Simulation summary

gas-phase dissociative ionization e⁻ + TiCl2(NMe2) → TiCl2 + NMe2⁺ + 2 e⁻
functional: PBE0-D3(BJ)//ωB97X-D3(BJ)
remark: not checked against measurements; a ground state's spin is unsure; the ion is taken intact, though it has a lower isomer
thermochemical threshold at 0 K: 12.07 eV

the gas-phase ion-pair formation e⁻ + RhCp(OH2) → Rh(OH2)⁺ + Cp⁻ + e⁻
functional: B2GP-PLYP-D3(BJ)//ωB97X-D3(BJ)
remark: not checked against measurements; a structure keeps a stray imaginary mode
thermochemical threshold at 0 K: 7.88 eV

zinc blende GaN co-doped with 12.5% Mg and 12.5% Zr on the cation sites, stress-free, one quasi-random Ga36Mg6Zr6N48 cell
functional: HSE06 on r2SCAN+rVV10 geometries
remark: this method missed its lab check
calculated band gap Eg (counting any defect levels): 2.98 eV

am-InGaZnO4, O atom (bonded to 1 In, 1 Ga and 1 Zn; 3.14 Å from the defect) at an O vacancy (charge 0; the missing O was bonded to 1 In, 1 Ga and 1 Zn; nearest metals Zn at 1.6 Å, Ga at 1.9 Å, In at 1.9 Å, Ga at 2.6 Å and Ga at 3.0 Å)
functional: HSE06 on r2SCAN geometries
remark: such values missed their lab check; a learned potential made the glass
NQCC C_Q for ¹⁷O: 5.76 MHz

Ti(OiPr)4 adsorbed on bare AlN(10-10), coverage 0.59 per nm², intact
functional: RPBE-D3//r2SCAN+rVV10
remark: not checked against measurements
adsorption energy (negative if bound): -5.01 eV

rutile-type TiO2 with 1 Sn substituted for Ti per 8 formula units, (001) film at -2% biaxial strain, space group C2/m, the ideal rutile cell's axes a ≤ b, single domain at 0 K and fixed strain
functional: PBEsol
remark: the same calculation in r2SCAN+rVV10 missed its lab check; functionals give different space groups; undoped rutile TiO2 comes out much too soft
secant permittivity along the film normal between ±1 MV/cm: 214
induced OOP polarization at a bias field of 1 MV/cm: 18.82 μC/cm2
out-of-plane energy storage density at 1 MV/cm: 7.25 J/cm³

orthorhombic Ru2Si in Pnma, #62, vacant Ru site, site of multiplicity 4 and symmetry .m., lowest such form found
functional: r2SCAN + dilute-defect thermodynamics with r2SCAN vibrations
remark: this method missed its lab check on diffusion in compounds
log10 of the equilibrium defect concentration per lattice site at 400 °C in the stoichiometric crystal: -10.6
base-10 logarithm of the equilibrium number of defects per lattice site at 400 °C in off-stoichiometric material with 0.2 at.% excess ruthenium: -12.2
base-10 logarithm of the equilibrium number of defects per lattice site at 400 °C in off-stoichiometric material with 0.2 at.% excess silicon: -9.0

wurtzite AlN with Zr on 6.25% of the cation sites and compensating vacancies on 2.08% of the cation sites, (0001) film at +1% biaxial strain, one quasi-random Al44Zr3N48 cell, single domain
functional: r2SCAN
remark: not checked against measurements
piezoelectric tensor component e33: 2.21 C/m²
piezoelectric tensor component e31: -0.53 C/m²
piezoelectric tensor component e15: -0.20 C/m²
effective piezoelectric stress coefficient e31,f of a clamped film: -1.34 C/m²

an adlayer of CH3O on N/Ti-terminated TiN(100), 1.07 nm² cell
functional: rev-vdW-DF2
remark: not checked against measurements
E_f/adsorbate (mean) at 0.9 per nm², gas references CH4, H2O and H2: -0.02 eV
E_f/adsorbate (mean) at 1.9 per nm², gas references CH4, H2O and H2: -0.05 eV
E_f/adsorbate (mean) at 3.7 per nm², gas references CH4, H2O and H2: -0.08 eV
E_f/adsorbate (mean) at 5.6 per nm², gas references CH4, H2O and H2: -0.08 eV
E_f/adsorbate (mean) at 6.5 per nm², gas references CH4, H2O and H2: -0.08 eV
E_f/adsorbate (mean) at 8.4 per nm², gas references CH4, H2O and H2: -0.02 eV

cubic Al in Fm-3m, #225, (2 2 1) slab, unreconstructed, vicinal to (111)
functional: r2SCAN+rVV10 on rescaled PBEsol geometries
remark: not checked against measurements
vacuum work function: 4.15 eV
measured: Al (α-Al, fcc, Fm-3m): work function 4.28 eV

Na on the Ba site at the 180° ferroelectric domain wall on the (100) plane in tetragonal BaTiO3, with a and b clamped to SrTiO3, charge -1, defect at (0, 0, 0) of the non-polar parent's cell, one defect per 65 Å² of wall, wall moving held flat
functional: r2SCAN+rVV10
remark: not checked against measurements
barrier to domain-wall motion in the defect-free reference, same wall area: 0.296 eV

bare β-Si3N4(0001), surface N atom (bonded to 2 Si, and to Si of the adsorbate; 0.1 Å below the adsorbate-free surface's top heavy atom) beside reacted SiCl4 (split into Cl3Si (on N and Si) and Cl (on Si)), coverage 0.67 per nm²
functional: r2SCAN on r2SCAN+rVV10 geometries
remark: the surface is metastable, as it has a lower form; other products may be lower
ground-state Bader charge of N: -2.27 e
q_Bader(N) with the core hole (hole charge included): -1.71 e

isolated system of one neutral scandium atom and one neutral krypton atom, lowest electronic state found, relative to the separate atoms
functional: scalar-relativistic r2SCAN
remark: not checked against measurements
interatomic potential at 1.2 Å: 63.64 eV
interatomic potential at 1.3 Å: 44.10 eV
interatomic potential at 1.4 Å: 30.79 eV
interatomic potential at 1.5 Å: 21.56 eV
interatomic potential at 1.6 Å: 15.08 eV
interatomic potential at 1.8 Å: 7.315 eV

amorphous SiO2 with 4.1 OH per nm², carrying the product of O-H* + Mo(PhEt)2 → O-Mo(PhEt)(PhEt·H)*, reaction Mo(PhEt)(PhEt·H)* + H2 → MoH(PhEt)* + PhEt·H2, 1.45 nm² cell, gas at 10 Pa
functional: transition-state theory on r2SCAN+rVV10
remark: not checked against measurements; one patch of a glass that a learned potential made; the precursor's own reaction is doubtful; the slab has a lower form; with estimated vibrations
Arrhenius activation energy for desorption of the gaseous product at 250 °C: 1.27 eV
log10(A_des / s⁻¹) for the gaseous product at 250 °C: 18.5
log10 k_des (k_des in s⁻¹) for the gaseous product at 250 °C: 6.3

W(110) (clean surface), reaction TaCl5 → TaCl4* + Cl*, 1.13 nm² cell, gas at 10 Pa
functional: transition-state theory on optB88-vdW//r2SCAN+rVV10
remark: r2SCAN+rVV10 missed its lab check on sticking probabilities; an upper limit; no saddle was found
log10 of the reaction probability at 250 °C: 0.0

monoclinic HfZrO4 in Pc, #7, vacant O site complexed with C at the O position, polar orthorhombic phase, Hf and Zr in alternate (001) planes, charge +1, spin 1/2, on the O site with 2 Hf and 2 Zr at a mean 2.19 Å and the O site with 2 Hf and 2 Zr at a mean 2.19 Å, about C1 symmetry, nucleus: Zr with 6 O at 2.06 to 2.37 Å and 1 C at 2.45 Å, 2.45 Å from the atom with the most spin
functional: r2SCAN on HSE06 geometries
remark: this charge is never the stable one
⁹¹Zr quadrupole coupling constant CQ: -17.7 MHz
Voronoi spin population of the atom: 0.040 electrons

interstitial boron at the commensurate interface between tetragonal-phase WSi2(110) and silicon-terminated 3C-SiC(111), one solute atom per 0.71 nm², matched at 4:9 surface cells, rotated by 0.2°, SiC strained by -1.7% and -2.5%
functional: r2SCAN
remark: this method missed its lab check; an idealized interface, with no sites tried inside the SiC; includes a transfer of charge that parted faces wouldn't have
ΔW_sep per solute atom (Rice-Wang), solute on the SiC fracture surface, negative for embrittlement: -1.21 eV
ΔW_sep (solute on the SiC fracture surface): -0.27 J/m²

short-circuited Cu(110)/Hf0.5Zr0.5O2(001)/Cu(110) capacitor with a polar Pca2_1 film, 8 cation planes thick, ordered alloy, fcc Cu strained to fit the film, abrupt single-domain model, polarization counted from cubic fluorite, planes counted from the interface that the polarization points away from
functional: r2SCAN+rVV10
remark: not checked against measurements
average cation charge from Bader analysis in cation layer 7: 2.67 e
average cation charge from Bader analysis in cation layer 8: 2.46 e

the reaction Ru(CH2CHCH2)2(cod)(g) + 6 HCHO(g) → Ru(s) + 7 C2H2(g) + 6 CO(g) + 10 H2(g), cod: 1,5-cyclooctadiene
functional: r2SCAN+rVV10//rev-vdW-DF2
remark: this method missed its lab check, putting depositions too far uphill
E_elec(products) − E_elec(reactants): 20.89 eV
reaction Gibbs energy at 200 °C with all gaseous species at partial pressures of 1 bar: 7.16 eV
reaction Gibbs energy at 300 °C with all gaseous species at partial pressures of 1 bar: 4.82 eV
reaction Gibbs energy at 400 °C with all gaseous species at partial pressures of 1 bar: 2.45 eV

unsupported (100) thin film of brookite-phase TiO2 with 6 cation layers, indexed on a 9.2 × 5.4 × 5.1 Å cell, with 1 HCl taken up on each face per 28 Å² cell
functional: HSE06 on r2SCAN+rVV10 geometries
remark: not checked against measurements; sensitive to the arrangement of H; the k-mesh can miss a band edge
VBM depth below the mean vacuum level of the two faces: 9.16 eV
EA (average of both surfaces): 5.42 eV
calculated band gap Eg (counting any surface states): 3.73 eV

amorphous InGaZn4O7 capped with amorphous Al2O3, O atom (bonded to 1 H at 0.96 Å and 2 Al at 1.79 to 1.81 Å; bonded to the added H; 4.3 Å into the amorphous Al2O3 from the interface) at an O vacancy with added 2 H (charge +2; 1.4 Å into the amorphous Al2O3 from the interface) in a stack
functional: HSE06 ΔSCF
remark: atoms' shifts narrowly missed their lab check; one small model of the interface; includes a wider rearrangement of the stack
O 1s core-level shift (CLS) referenced to the same atom in the defect-free cell: 2.81 eV

Si(100)-(2×1), with one H on each dimer atom, C atom (in C5H13O2Si; bonded to 2 H, C and Si) of the adsorbed product of the step Si-H* + Si(nPr)(OMe)3 → Si-Si(nPr)(OMe)2* + MeOH, coverage 0.85 per nm²
functional: PBEsol ΔSCF on r2SCAN+rVV10 geometries
remark: not checked against measurements; the product may have lower forms
core-level C 1s binding-energy shift (relative to C bonded to 2 H, C and Si in gaseous Si(nPr)(OMe)3): -0.99 eV

clean Si(001) 2×1, reaction Ga (adatom) + Si (top layer) → Ga (top layer) + Si (adatom) (incorporation of an adatom), 2.36 nm² cell
functional: HSE06-D3(BJ)//r2SCAN+rVV10
remark: not checked against measurements
incorporation energy (negative if favourable): 0.11 eV

Sr-doped polar orthorhombic ZrO2 (Pca2₁) with Sr on 3.12% of cation sites and charge-compensating vacancies on 1.56% of O sites, stress-free, one quasi-random Zr31SrO63 cell, single domain, axis 1 the long one and 3 along the polarization as counted from fluorite
functional: PBEsol
remark: not checked against measurements
elastic stiffness constant C11: 348 GPa
elastic stiffness constant C22: 352 GPa
elastic stiffness constant C33: 349 GPa
elastic stiffness constant C23: 119 GPa
elastic stiffness constant C13: 110 GPa
elastic stiffness constant C12: 139 GPa

fcc Rh Σ9 (221)[1-10] symmetrical tilt grain boundary with F impurity, one solute atom per 0.87 nm²
functional: PBEsol
remark: only its sign in r2SCAN was checked against measurements
free-surface minus interface segregation energy per solute atom (Rice-Wang, negative = embrittling), with the most stable site on either fracture surface: -3.07 eV

C in Fd-3m, Ni on C's site, net spin 2 μB at charge 0 and 3 μB at charge -1
functional: HISS
remark: the spin is unsure; such values missed their lab check
FWHM at 0 K of the luminescence from electron capture by a centre of charge 0: 0.25 eV
FWHM at 0 K of the luminescence from hole capture by a centre of charge -1: 0.23 eV

Cu(111) (clean surface), bis(ethylcyclopentadienyl)ruthenium adsorbed on a full inhibitor layer of 1-octanethiol (bound by OctSH → C8H17S* + ½ H2; 6.1 per nm²), less one molecule per cell,, 1.48 nm² cell
functional: transition-state theory on r2SCAN+rVV10
remark: not checked against measurements; with estimated vibrations
log10 of the molecular desorption rate constant in s⁻¹ at 150 °C: 11.9

single Pt atom on freestanding 1H-phase MoSe2 monolayer with two Se vacancies on opposite faces at nearest sites, where it lands
functional: r2SCAN+rVV10
remark: this method missed its lab check
perpendicular distance from the mid-plane of the sheet: 1.97 Å

hexagonal WC in P-6m2, #187, neutral vacant W site, removed W referred to the pure element
functional: r2SCAN+rVV10 on rescaled r2SCAN geometries
remark: not checked against measurements
defect formation enthalpy ΔHf: 6.64 eV

O at an interstitial site in amorphous In-Zn oxide (In:Zn = 1:3 at. ratio), at a site where it rests at charge 0 as a peroxide ion, with O bonded to Zn at 1.98 Å, Zn at 2.04 Å, Zn at 2.42 Å, and O bonded to Zn at 1.98 Å, Zn at 2.04 Å, Fermi level at the conduction band minimum, against ½O2
functional: r2SCAN
remark: a learned potential made the glass; not checked against measurements, and a related check on crystals missed; a single hole may be bound too weakly; one site in one model
E^f (q = -1): 0.45 eV

zincblende GaAs, Ru at an interstitial site
functional: HSE06
remark: a lower state may be missing; spin-orbit coupling matters here, and is left out; less sure for a partly filled d or f shell; a charge may not be stable; this method missed its lab check
transition level ε(2+/+) measured from the VBM: 0.19 eV
transition level ε(2+/+) measured down from the CBM: 1.17 eV

gas-phase ion-pair formation e⁻ + RhH(chd) → Rh(chd)⁺ + H⁻ + e⁻, chd: 1,3-cyclohexadiene
functional: B2GP-PLYP-D3(BJ)//ωB97X-D3(BJ)
remark: not checked against measurements
thermochemical threshold at 0 K: 8.17 eV